* amorphous In-Ga oxide (In:Ga = 1:1), 13 non-hydroxyl O atoms (those within 4 Å of the defect) at interstitial H (charge +1; as a hydroxyl; nearest metals In at 2.5 Å, Ga at 2.7 Å, In at 2.7 Å, In at 2.8 Å and Ga at 2.9 Å): r²SCAN (remark: not checked against measurements; a learned potential made the glass; without the cell's charged background, about 0.2 eV higher per unit of positive charge) average O 1s XPS binding-energy shift (initial-state approximation, referenced to the same atoms without the defect) 0.05 eV
* amorphous InGaO_x (In/Ga = 2/1), 11 O atoms (those within 4 Å of the defect) at an O vacancy holding one H (charge +1; as H on metal; the missing O was bonded to 2 In and 2 Ga; nearest metals Ga at 1.8 Å, Ga at 2.6 Å, In at 2.7 Å, Ga at 3.5 Å and Ga at 3.5 Å): r²SCAN (remark: not checked against measurements; a learned potential made the glass; includes a lasting rearrangement of the glass; without the cell's charged background, about 0.2 eV higher per unit of positive charge) average O 1s XPS binding-energy shift (initial-state approximation, referenced to the same atoms without the defect) -0.07 eV
* non-crystalline InGaZnO₄, 19 O atoms (those within 4 Å of the defect) at an O vacancy with one H 4.2 Å away (charge -1; as H on metal; the missing O was bonded to 2 In, 1 Ga and 1 Zn; the metals nearest to the vacant site are In at 1.6 Å, In at 2.0 Å, Zn at 2.2 Å, Ga at 3.3 Å and Ga at 3.4 Å): r²SCAN (remark: not checked against measurements; a learned potential made the glass; metals trap two of the electrons, and in HSE06 such forms are almost never as stable as charge +1; without the cell's charged background, about 0.2 eV higher per unit of positive charge) average O 1s XPS binding-energy shift (initial-state approximation, referenced to the same atoms without the defect) 0.01 eV
* a-In–Ga–Zn–O with cation ratio In:Ga:Zn = 3:1:2, 16 O atoms (those within 4 Å of the defect) at an O vacancy with one H 2.1 Å away (charge -1; as H on metal; the missing O was bonded to 3 In; the metals nearest to the vacant site are In at 1.8 Å, In at 2.1 Å, In at 2.5 Å, In at 3.7 Å and In at 3.7 Å): r²SCAN (remark: not checked against measurements; a learned potential made the glass; the structure isn't a minimum in HSE06; it may ionize in a larger cell; metals trap two of the electrons, and in HSE06 such forms are almost never as stable as charge +1; without the cell's charged background, about 0.2 eV higher per unit of positive charge) average O 1s XPS binding-energy shift (initial-state approximation, referenced to the same atoms without the defect) -0.03 eV